DFT results

Within HSE06, an N vacancy near the interface of pseudomorphic Al0.5Ga0.5N on GaN(0001) (0.9 Å into the GaN from interface 2, the N face, (000-1), of GaN against Al0.5Ga0.5N, at a site bonded to 1 Al + 3 Ga) (remark: one site in one model; this method missed its lab check) is found to have a vertical level above valence band of GaN (charge 0 to +1) of 2.38 eV, a relaxation energy after the vertical transition (charge 0 to +1) of 0.82 eV and a mass-weighted displacement ΔQ between the charge states (+1/0) of 2.9 amu^½ Å.